| formula | symmetry | functional | remark | mixing energy relative to Ag2F and Ag2O in the P-3m1 structure [meV/atom] |
|---|---|---|---|---|
| Ag4FO | #10 | SCAN | doubtful: it includes the strain energy of another functional's geometry | -14.85 |